DFT results

α-cristobalite SiO2(101) with 4.9 single silanols per nm², etch step (*CH2)SiF3 + HF(g) + H2O(g) → *CH3 + H2O(g) + SiF4(g) (HF breaking the last Si-C back bond, with H2O as the proton's relay), 1.63 nm² cell by r2SCAN+rVV10 (remark: charges from the smooth valence density) => transition-state Bader charge q of the reacting carbon atom -1.37 e, transition-state Bader charge q of the reacting silicon atom 3.23 e, transition-state Bader charge q of the reacting fluorine atom -0.85 e, transition-state Bader charge q of the reacting oxygen atom -1.25 e